COS adsorbed on hydroxylated α-quartz SiO2(0001) with 9.7 geminal OH groups per nm², non-dissociative adsorption, θ = 0.70 nm⁻² by r2SCAN+rVV10 → deformation energy of the surface 0.01 eV, deformation energy of the adsorbate 0.00 eV, interaction energy of the deformed adsorbate and surface -0.27 eV, nonlocal dispersion term of the adsorption energy -0.14 eV, zero-point energy change on adsorption 0.01 eV, highest harmonic wavenumber of the adsorbate 2102 cm-1